## SnSiO4 [Cmmm, #65], +2.4% biaxial (010) strain at constant perpendicular cell length
RPBE results
lowest optical phonon at the zone centre (negative if imaginary): 141.3 cm⁻¹

## In4ZnCdO8 [F-43m, #216]
LDA results
volume: 13 Å³ per atom

## Ge3Si5C5Sn3 [R3m, #160], +4.5% biaxial (0001) strain at constant perpendicular cell length
PET-OMat-S (machine-learned potential) results
energy relative to the unstrained cell: 44.05 meV/atom
mean in-plane stress, positive in tension: 8.643 GPa

## AlCuPt2 [P4/mmm, #123], uniaxial strain ∥ [110]: +3%, transverse dimensions constant
LDA results
density of states within about 0.2 eV of the Fermi level: 0.184 states/eV per atom
mean Fermi velocity: 6.152 10⁵ m/s
energy relative to the unstrained cell: 12.94 meV/atom
uniaxial stress, positive in tension: 10.10 GPa